Calculated properties

Compound & Space group & Case & Theory & Remark & Result \\
\hline
transformation of surface-bound Ta(NH)I$_{3}$ into surface-bound Ta(HI)NI$_{2}$ on the nitrogen-terminated (10$\bar{1}$1) face of epsilon-TaN & - & - & harmonic transition-state theory on rev-vdW-DF2 & this method missed its lab check on barriers; only an estimate, as no saddle converged; a reactant or product has no intact minimum & log10(k$_{rev}$/s⁻¹) at 300 °C 12.4 \\
gas-phase dissociative electron attachment e⁻ + Si(OMe)3(OtBu) → Si(OMe)3 + OtBu⁻ & - & - & B2GP-PLYP-D3(BJ)//ωB97X-D3(BJ) & not checked against measurements & thermochemical onset at 0 K 3.61 eV \\
polar orthorhombic (Pca21) HfO2 with Sr on 3.12% of the cation sites and compensating vacancies on 1.56% of the O sites & - & clamped to the polar phase's (111) plane at -2% biaxial strain, in its own lowest orientation, one quasi-random Hf31SrO63 cell & LDA & not checked against measurements & pseudocubic short-axis length 4.947 Å; intermediate edge length of the pseudocubic cell 4.986 Å; longest pseudocubic lattice parameter 5.150 Å \\
the reaction Al(CH3)Cl2* → AlCl2* + CH3* on W(110) & - & - & RPBE//rev-vdW-DF2 & this method puts whole depositions too far uphill; a pose with a barely broken bond is lower & reaction energy with each species adsorbed separately 0.19 eV \\
platinum & Fm$\bar{3}$m & Ag on Pt's site at the intrinsic stacking fault on (111) & PBEsol on r²SCAN geometries & not checked against measurements & segregation energy at the site closest to the fault plane (negative = bound) -0.063 eV \\
gas-phase reaction B(NiPr2)3 → BH(NiPr2)2 + iPrN=CMe2 & - & - & transition-state theory on r²SCAN-D4//PBE0-D3(BJ) & not checked against measurements & log10 of the high-pressure-limit rate constant in s⁻¹ at 200 °C -12.8; log10 of the high-pressure-limit rate constant in s⁻¹ at 300 °C -8.1; log10 of the high-pressure-limit rate constant in s⁻¹ at 400 °C -4.8 \\
amorphous InGaZnO4 & - & O atom (of a hydroxyl; neighbours Ga at 2.02 Å (which has 5 O), In at 2.28 Å (6 O), In at 2.33 Å (5 O); H at 0.983 Å; 0.98 Å from the defect) at interstitial H (charge +1; as a hydroxyl; nearest metals In at 2.5 Å, In at 2.7 Å, In at 2.7 Å, Ga at 2.7 Å and Ga at 2.8 Å) & HSE06 on r²SCAN geometries & such values missed their lab check; a learned potential made the glass & oxygen-17 quadrupolar coupling C_Q -5.05 MHz; EFG asymmetry parameter η 0.58 \\
gaseous SOCl & - & name: chlorooxosulfur & binary-encounter-Bethe (BEB) theory on Hartree-Fock orbitals with an ωB97M-V threshold & not checked against measurements & electron-impact TICS at 10 eV 0.0181 Å²; electron-impact TICS at 12 eV 0.158 Å²; electron-impact TICS at 15 eV 0.701 Å²; electron-impact TICS at 20 eV 2.15 Å²; electron-impact TICS at 30 eV 4.44 Å²; electron-impact TICS at 50 eV 6.49 Å² \\
α-quartz germanium dioxide & - & germanium–oxygen divacancy (VGe–VO), in its lowest form at each charge & HSE06 & the supercell may bias an open shell's anisotropy; not checked against measurements & lowest principal value of the defect elastic dipole, q = +1, Fermi energy at the valence-band maximum (expansion positive) -15.1 eV; second-largest principal value of the elastic dipole tensor P$_{ij}$ at q = +1 with the Fermi level at the valence band edge (positive sign for expansion) 0.3 eV; largest principal value of the elastic dipole tensor in charge state +1 with the Fermi level at the VBM (positive for lattice expansion) 4.2 eV \\
clean Rh(111) & - & Cl atom (bonded to Mo) of intact adsorbed MoO2Cl2, coverage 1.01 per nm² & RPBE ΔSCF on r²SCAN+rVV10 geometries & its lab check passed, but had no case like this; at best metastable, as a reacted form is lower; a charge-transfer final state, so the main line may lie higher & Cl 2p3/2 XPS peak position on a Fermi-referenced binding-energy scale calibrated with one measured line 197.69 eV \\
bond cleavage in NH$_{3}$* to yield NH$_{2}$* and H* on Ru(0001) with an acetylacetonate adlayer of 1.9 ligands nm⁻² & - & 1.59 nm² cell, acac: acetylacetonate & optB88-vdW//rev-vdW-DF2 & not checked against measurements & reaction energy with each species adsorbed separately 0.33 eV \\
Si0.5Ge0.5(100)-(2×1), with one H on each dimer atom & - & etch step (*Ge)2GeF2 + HF(g) → (*Ge)GeF3 + *GeH (HF breaking the Ge-Ge back bond; once the site has reacted with 1 HF), 1.22 nm² cell & RPBE//r²SCAN+rVV10 & not checked against measurements; one random arrangement of the alloy & adsorption energy before reaction (negative if bound) -0.14 eV; reaction energy ΔE$_{r}$ from the isolated reactants to the product 0.24 eV \\